{"compound": "sulvanite-type TaCu3S4", "space_group": "P-43m", "method": "r2SCAN", "volume [Å³ per atom]": 21}
{"compound": "Nd3SrTe4", "space_group": "P6_3mc", "method": "r2SCAN", "volume [Å³ per atom]": 33}